a-InGaZnO4 at a low density of 5.24 g/cm³, H atom (neighbours Zn at 1.72 Å (which has 3 O), In at 1.91 Å (3 O); nearest O at 2.70 and 2.79 Å) at an O vacancy holding one H (charge 0; as H on metal; the missing O was bonded to 1 In, 1 Ga and 1 Zn; nearest metals In at 1.5 Å, Ga at 1.8 Å, Zn at 2.2 Å, Zn at 3.4 Å and Zn at 3.5 Å) | HSE06 on r²SCAN geometries (remark: a learned potential made the glass; this form is never the stable one in HSE06) | s-like net spin within the atom's PAW radius 0.086 electrons